{"formula": "SrAuGa", "sg": "P63/mmc", "xc": "r2SCAN", "absorption of a small sphere in water (400 to 700 nm) [μm²/μm³]": 39, "absorption of a small sphere in water (700 to 1350 nm) [μm²/μm³]": 8.6}
{"formula": "Fe3AuAl4", "sg": "P4/mmm", "xc": "r2SCAN", "absorption of a small sphere in water (400 to 700 nm) [μm²/μm³]": 16, "absorption of a small sphere in water (700 to 1350 nm) [μm²/μm³]": 5.8}
{"formula": "Ba2 Ca1 In3 Pt4", "sg": "No. 115", "xc": "r2SCAN", "absorption of a small sphere in water (400 to 700 nm) [μm²/μm³]": 26, "absorption of a small sphere in water (700 to 1350 nm) [μm²/μm³]": 7.0}
{"formula": "N2 Sn2 Sr3", "sg": "No. 139", "xc": "r2SCAN", "absorption of a small sphere in water (400 to 700 nm) [μm²/μm³]": 25, "absorption of a small sphere in water (700 to 1350 nm) [μm²/μm³]": 13}
{"formula": "Fe4Pd5Au", "sg": "P4/mmm", "xc": "r2SCAN", "absorption of a small sphere in water (400 to 700 nm) [μm²/μm³]": 16, "absorption of a small sphere in water (700 to 1350 nm) [μm²/μm³]": 4.9}
{"formula": "Sc2V2C3", "sg": "C2/m", "xc": "r2SCAN", "absorption of a small sphere in water (400 to 700 nm) [μm²/μm³]": 16, "absorption of a small sphere in water (700 to 1350 nm) [μm²/μm³]": 6.2}
{"formula": "Au1 Cd2 La1 Pt1", "sg": "No. 107", "xc": "r2SCAN", "absorption of a small sphere in water (400 to 700 nm) [μm²/μm³]": 25, "absorption of a small sphere in water (700 to 1350 nm) [μm²/μm³]": 4.7}
{"formula": "Au1 Ga2 La3", "sg": "No. 123", "xc": "r2SCAN", "absorption of a small sphere in water (400 to 700 nm) [μm²/μm³]": 20, "absorption of a small sphere in water (700 to 1350 nm) [μm²/μm³]": 3.9}
{"formula": "Ba1 Sb3 Zn3", "sg": "No. 148", "xc": "r²SCAN+rVV10", "absorption of a small sphere in water (400 to 700 nm) [μm²/μm³]": 9.0, "absorption of a small sphere in water (700 to 1350 nm) [μm²/μm³]": 8.5}
{"formula": "Ag1 Sn3 Te4", "sg": "No. 139", "xc": "r²SCAN+rVV10", "absorption of a small sphere in water (400 to 700 nm) [μm²/μm³]": 11, "absorption of a small sphere in water (700 to 1350 nm) [μm²/μm³]": 2.9}
{"formula": "Ni2 Si1", "sg": "No. 62", "xc": "r2SCAN", "absorption of a small sphere in water (400 to 700 nm) [μm²/μm³]": 19, "absorption of a small sphere in water (700 to 1350 nm) [μm²/μm³]": 6.0}
{"formula": "La4 N2 Sb3 Sr2", "sg": "No. 139", "xc": "r²SCAN+rVV10", "absorption of a small sphere in water (400 to 700 nm) [μm²/μm³]": 7.2, "absorption of a small sphere in water (700 to 1350 nm) [μm²/μm³]": 2.7}
{"formula": "Ge4 Ir1 La2 Pd3", "sg": "No. 115", "xc": "r2SCAN", "absorption of a small sphere in water (400 to 700 nm) [μm²/μm³]": 23, "absorption of a small sphere in water (700 to 1350 nm) [μm²/μm³]": 6.6}
{"formula": "Ag1 La4 Zn3", "sg": "No. 123", "xc": "r2SCAN", "absorption of a small sphere in water (400 to 700 nm) [μm²/μm³]": 22, "absorption of a small sphere in water (700 to 1350 nm) [μm²/μm³]": 5.3}
{"formula": "Zr7Ta", "sg": "Fm-3m", "xc": "r2SCAN", "absorption of a small sphere in water (400 to 700 nm) [μm²/μm³]": 15, "absorption of a small sphere in water (700 to 1350 nm) [μm²/μm³]": 4.7}
{"formula": "Pd1 Pt1 Zn1 Zr1", "sg": "No. 119", "xc": "r2SCAN", "absorption of a small sphere in water (400 to 700 nm) [μm²/μm³]": 13, "absorption of a small sphere in water (700 to 1350 nm) [μm²/μm³]": 4.4}